amorphous In2O3 (a-In2O3), O atom (of a hydroxyl; neighbours In at 2.14 Å (which has 5 O), In at 2.27 Å (6 O), In at 2.42 Å (6 O); H at 1.015 Å; 1.02 Å from the defect) at interstitial H (charge +1; as a hydroxyl; nearest metals In at 2.5 Å, In at 2.6 Å, In at 2.7 Å, In at 2.8 Å and In at 2.9 Å) by r2SCAN meta-GGA (remark: not checked against measurements; a learned potential made the glass; without the cell's charged background, about 0.2 eV higher per unit of positive charge; with the core hole its sign may differ) => initial-state contribution to the O 1s binding energy shift from the average over O atoms in the defect-free film 1.13 eV, initial-state O 1s core-level binding energy shift relative to the same atom in the defect-free structure 1.17 eV
amorphous oxide with a metal composition of In:Ga:Zn = 1:3:6, O atom (bonded to 1 In, 1 Ga and 1 Zn; 2.84 Å from the defect) at an O vacancy with one H 2.9 Å away (charge -1; as H on metal; the missing O was bonded to 1 Ga and 2 Zn; the metals nearest to the vacant site are Ga at 1.5 Å, Zn at 1.7 Å, Zn at 1.8 Å, Zn at 2.7 Å and Ga at 3.3 Å) by r2SCAN meta-GGA (remark: not checked against measurements; a learned potential made the glass; metals trap two of the electrons, and in HSE06 such forms are almost never as stable as charge +1; without the cell's charged background, about 0.2 eV higher per unit of positive charge; with the core hole its sign may differ) => initial-state contribution to the O 1s binding energy shift from the average over O atoms in the defect-free film -0.21 eV, initial-state O 1s core-level binding energy shift relative to the same atom in the defect-free structure 0.21 eV